DFT results

hexagonal tungsten carbide (WC) in P-6m2, #187, free-standing (0001) slab, 1.85 nm thick,, 13 atomic layers, W-terminated on both sides, T = 300 K, transport along [11-20]; r2SCAN (remark: not checked against measurements); ballistic conductance per width (Fermi level shifted by -0.2 eV): 9.43 G₀/nm; ballistic conductance per width (Fermi level shifted by -0.1 eV): 8.42 G₀/nm; ballistic conductance per width (Fermi level shifted by +0.1 eV): 7.26 G₀/nm; ballistic conductance per width (Fermi level shifted by +0.2 eV): 6.58 G₀/nm
cubic copper (Cu) in Fm-3m, #225, free-standing (111) slab, 1.45 nm thick,, 7 ML, T = 300 K, I ∥ [1-21]; r2SCAN (remark: not checked against measurements); ballistic conductance per width (Fermi level shifted by -0.2 eV): 20.3 G₀/nm; ballistic conductance per width (Fermi level shifted by -0.1 eV): 20.7 G₀/nm; ballistic conductance per width (Fermi level shifted by +0.1 eV): 21.1 G₀/nm; ballistic conductance per width (Fermi level shifted by +0.2 eV): 21.0 G₀/nm
cubic aluminum (Al) in Fm-3m, #225, free-standing (110) slab, 1.83 nm thick,, 13 ML, T = 300 K, I ∥ [001]; RPBE on rescaled r²SCAN geometries (remark: not checked against measurements); ballistic conductance per width: 29.9 G₀/nm; ballistic conductance per cross-sectional area: 1.24 ×10¹⁵ S/m²; ratio to the bulk's ballistic conductance per area: 0.812; ratio to the bulk's conductivity (at the same constant relaxation time): 0.744
tetragonal molybdenum disilicide (MoSi2) in I4/mmm, #139, free-standing (110) slab, 1.13 nm thick,, 5-atomic-layer slab, ordered N adsorption on the top side at a coverage of 5.6 × 10¹⁴ atoms/cm², conduction along [1-10] at 300 K; RPBE on rescaled r²SCAN geometries (remark: not checked against measurements); ballistic conductance per width (Fermi level shifted by -0.2 eV): 2.86 G₀/nm; ballistic conductance per width (Fermi level shifted by -0.1 eV): 2.82 G₀/nm; ballistic conductance per width (Fermi level shifted by +0.1 eV): 4.66 G₀/nm; ballistic conductance per width (Fermi level shifted by +0.2 eV): 5.07 G₀/nm
cubic ruthenium aluminide (RuAl) in Pm-3m, #221, free-standing (111) slab, 1.12 nm thick,, 13 atomic layers, Al-terminated on both sides, T = 300 K, transport along [10-1]; r2SCAN (remark: not checked against measurements); ballistic conductance per width (Fermi level shifted by -0.2 eV): 12.4 G₀/nm; ballistic conductance per width (Fermi level shifted by -0.1 eV): 11.5 G₀/nm; ballistic conductance per width (Fermi level shifted by +0.1 eV): 9.41 G₀/nm; ballistic conductance per width (Fermi level shifted by +0.2 eV): 7.43 G₀/nm
cubic cobalt disilicide (CoSi2) in Fm-3m, #225, free-standing (110) slab, 0.38 nm thick,, 2 ML, T = 300 K, I ∥ [1-10]; PBEsol on rescaled r²SCAN geometries (remark: not checked against measurements); ballistic conductance per width: 3.99 G₀/nm; ballistic conductance per cross-sectional area: 0.823 ×10¹⁵ S/m²; ratio to the bulk's ballistic conductance per area: 1.02; ratio to the bulk's conductivity (at the same constant relaxation time): 0.665
cubic iridium (Ir) in Fm-3m, #225, free-standing (110) slab, 0.68 nm thick,, 5-atomic-layer slab, ordered O adsorption on the top side at a coverage of 9.5 × 10¹⁴ atoms/cm², conduction along [1-10] at 300 K; PBEsol on rescaled r²SCAN geometries (remark: not checked against measurements); ballistic conductance per width (Fermi level shifted by -0.2 eV): 10.4 G₀/nm; ballistic conductance per width (Fermi level shifted by -0.1 eV): 10.1 G₀/nm; ballistic conductance per width (Fermi level shifted by +0.1 eV): 11.8 G₀/nm; ballistic conductance per width (Fermi level shifted by +0.2 eV): 14.5 G₀/nm
cubic elemental silver (Ag) in Fm-3m, #225, free-standing (110) slab, 0.44 nm thick,, 3 ML, T = 300 K, I ∥ [1-10]; PBEsol on rescaled r²SCAN geometries (remark: not checked against measurements); ballistic conductance per width (Fermi level shifted by -0.2 eV): 5.48 G₀/nm; ballistic conductance per width (Fermi level shifted by -0.1 eV): 5.58 G₀/nm; ballistic conductance per width (Fermi level shifted by +0.1 eV): 5.75 G₀/nm; ballistic conductance per width (Fermi level shifted by +0.2 eV): 5.84 G₀/nm
cubic niobium metal (Nb) in Im-3m, #229, free-standing (110) slab, 2.35 nm thick,, 10 ML, T = 300 K, I ∥ [1-1-1]; r2SCAN (remark: not checked against measurements); ballistic conductance per width (Fermi level shifted by -0.2 eV): 46.7 G₀/nm; ballistic conductance per width (Fermi level shifted by -0.1 eV): 45.8 G₀/nm; ballistic conductance per width (Fermi level shifted by +0.1 eV): 41.6 G₀/nm; ballistic conductance per width (Fermi level shifted by +0.2 eV): 38.7 G₀/nm
cubic nickel monoaluminide (NiAl) in Pm-3m, #221, free-standing (110) slab, 0.81 nm thick,, 4 ML, T = 300 K, I ∥ [001]; RPBE on rescaled r²SCAN geometries (remark: not checked against measurements); ballistic conductance per width: 10.3 G₀/nm; ballistic conductance per cross-sectional area: 0.964 ×10¹⁵ S/m²; ratio to the bulk's ballistic conductance per area: 0.998; ratio to the bulk's conductivity (at the same constant relaxation time): 0.786
cubic molybdenum (Mo) in Im-3m, #229, free-standing (100) slab, 1.42 nm thick,, 9 ML, T = 300 K, I ∥ [001]; PBEsol on rescaled r²SCAN geometries (remark: not checked against measurements); ballistic conductance per width: 18.0 G₀/nm; ballistic conductance per cross-sectional area: 0.993 ×10¹⁵ S/m²; ratio to the bulk's ballistic conductance per area: 0.756; ratio to the bulk's conductivity (at the same constant relaxation time): 0.427
cubic rhodium metal (Rh) in Fm-3m, #225, free-standing (110) slab, 0.67 nm thick,, 5-atomic-layer slab, ordered Cl adsorption on the top side at a coverage of 9.8 × 10¹⁴ atoms/cm², conduction along [1-10] at 300 K; RPBE on rescaled r²SCAN geometries (remark: not checked against measurements; functionals differ widely on its moments; the adsorbed atoms are so close that they probably repel and overlap); ballistic conductance per width: 14.2 G₀/nm; ballistic conductance per cross-sectional area: 1.62 ×10¹⁵ S/m²; ratio to the bulk's ballistic conductance per area: 0.717; ratio to the bulk's conductivity (at the same constant relaxation time): 0.453; share of the ballistic conductance in the majority spin channel: 52 %; ratio to the clean film's ballistic conductance (along the same crystal direction): 0.952
cubic rhodium aluminide (RhAl) in Pm-3m, #221, free-standing (111) slab, 3.01 nm thick,, 35 atomic layers, Al-terminated on both sides, T = 300 K, transport along [10-1]; r2SCAN (remark: not checked against measurements); ballistic conductance per width (Fermi level shifted by -0.2 eV): 15.4 G₀/nm; ballistic conductance per width (Fermi level shifted by -0.1 eV): 15.5 G₀/nm; ballistic conductance per width (Fermi level shifted by +0.1 eV): 14.6 G₀/nm; ballistic conductance per width (Fermi level shifted by +0.2 eV): 15.6 G₀/nm
orthorhombic titanium disilicide (TiSi2) in Fddd, #70, free-standing (001) slab, 0.64 nm thick,, a shortest and c longest, 3 atomic planes, 5.1 ordered H adatoms per nm² on the top side, I ∥ [1-10] at 300 K; RPBE on rescaled r²SCAN geometries (remark: not checked against measurements); ballistic conductance per width (Fermi level shifted by -0.2 eV): 3.77 G₀/nm; ballistic conductance per width (Fermi level shifted by -0.1 eV): 3.21 G₀/nm; ballistic conductance per width (Fermi level shifted by +0.1 eV): 3.70 G₀/nm; ballistic conductance per width (Fermi level shifted by +0.2 eV): 4.65 G₀/nm
Cu3Al in Pmmn, free-standing 0.21 nm thick (100) film, with the a axis shorter than b, 1 atomic layer, 300 K, current along [001]; r2SCAN (remark: not checked against measurements); ballistic conductance per width: 4.12 G₀/nm; ballistic conductance per cross-sectional area: 1.53 ×10¹⁵ S/m²; ratio to the bulk's ballistic conductance per area: 1.62; ratio to the bulk's conductivity (at the same constant relaxation time): 1.91
Ta in Im-3m, free-standing 2.34 nm thick (110) film, 10 atomic layers, 300 K, current along [1-1-1]; RPBE on rescaled r²SCAN geometries (remark: not checked against measurements); ballistic conductance per width (Fermi level shifted by -0.2 eV): 45.4 G₀/nm; ballistic conductance per width (Fermi level shifted by -0.1 eV): 43.8 G₀/nm; ballistic conductance per width (Fermi level shifted by +0.1 eV): 39.2 G₀/nm; ballistic conductance per width (Fermi level shifted by +0.2 eV): 36.8 G₀/nm